Simulation summary

We ran PBEsol on a (1 0 0) slab of Co<sub>2</sub>NiAl intermetallic (No. 119) (9.1 Å thick) and found that its net spin moment is 0.69 Bohr magnetons per atom.
We ran r²SCAN on Fe<sub>4</sub>Pt<sub>3</sub>Pd intermetallic (No. 2) and found that its volume is 13.9 Å³/atom.